{"compound": "(0001)-oriented β-Si3N4 capped with Cl and NH at respective areal densities of 6.0 and 6.0 per nm²", "system": "etch step (*N)2(*NH)SiCl + HF(g) + HF(g) → (*N)2SiClF + *NH2 + HF(g) (HF breaking the Si-N back bond (to *NH), with a second HF as the proton's relay), cell area 1.50 nm²", "method": "HSE06-D3(BJ)//r2SCAN+rVV10 with a CCSD(T) cluster correction", "remark": "not checked against measurements", "co-adsorption energy of the two reactant molecules (negative if bound) [eV]": -0.45}
{"compound": "OCH3-terminated α-cristobalite SiO2(101) at 4.9 OCH3 nm⁻²", "system": "etch step (*O)3Si(OCH3) + HF(g) + HF(g) → (*O)3SiF + CH3OH(g) + HF(g) (HF replacing OCH3, with a second HF as the proton's relay), cell area 1.63 nm²", "method": "r2SCAN+rVV10", "remark": "not checked against measurements", "co-adsorption energy of the two reactant molecules (negative if bound) [eV]": -1.06, "relative energy of the separated products (separated reactants = 0) [eV]": -0.29, "energy change on forming the adsorbed products from the separated reactants [eV]": -1.45, "combined desorption energy of the two volatile products [eV]": 1.16}
{"compound": "I-terminated Si(100)-(2×1) (one I per dimer atom)", "system": "etch step (*Si)2(*SiI)SiI + H2O(g) + H2O(g) → (*Si)2(*SiI)Si(OH) + HI(g) + H2O(g) (H2O replacing I, with a second H2O as the proton's relay), cell area 1.18 nm²", "method": "HSE06-D3(BJ)//r2SCAN+rVV10 with a ωB97M-V cluster correction", "remark": "not checked against measurements; includes the strain of a crowded layer", "co-adsorption energy of the two reactant molecules (negative if bound) [eV]": -0.56, "relative energy of the separated products (separated reactants = 0) [eV]": 0.10}